Simulation summary

Compound; Symmetry; System; Method; E_vac − EF [eV]
MoGeSi; I4mm; (110) surface, 4.6 Å film; DFT (PBE); 4.2
HfZr2N3; P-3m1; (10-10) surface plane, 5.5 Å slab; DFT (PBEsol); 3.8
FeS (iron(II) sulfide); -; Li-on-Fe substitution (Li_Fe) in a sheet, 5.56% Li doping; r2SCAN meta-GGA; 4.9
FeCoB2; Pmn21; (100) surface plane, 4.5 Å slab; DFT (PBE); 5.0